| Compound | Case | Functional | Remark | Result |
|---|---|---|---|---|
| Si(111) whose top-layer Si atoms each carry one F | etch step (*Si)3Si• + XeF2(g) → (*Si)3SiF + XeF(g) (the dangling bond taking F from XeF2), surface area of 1.15 nm² per cell | r²SCAN+rVV10 | - | length of the newly formed Si-F bond in the product 1.60 angstrom |
| a-SiO2 with 4.1 Si-CH3 groups/nm² | etch step (*O)3Si(CH3) + HF(g) → (*O)3SiF + CH4(g) (HF replacing CH3), Si center with bond distances of 1.61, 1.64 and 1.66 Å to O and 1.84 Å to C before reaction, 1.84 Å bond cleaved, 1.45 nm² simulation cell | r²SCAN+rVV10 | may include the release of crowding strain; one patch of a glass that a learned potential made; one site of one small amorphous model | length of the newly formed Si–F bond in the product 1.58 angstrom |
| β-Si3N4(0001) with 6.0 OH and 6.0 NH per nm² | etch step (*N)2(*NH)Si(OH) + HF(g) + NH3(g) → (*N)2SiF(OH)···*NH2 + NH3(g) (HF adding across the Si-N back bond (to *NH), with NH3 as the proton's relay), 1.50 nm² cell | r²SCAN+rVV10 | the surface is metastable, as it has a lower form | length of the newly formed Si–F bond in the product 1.70 angstrom; length of the newly formed N–H bond in the product 1.03 angstrom |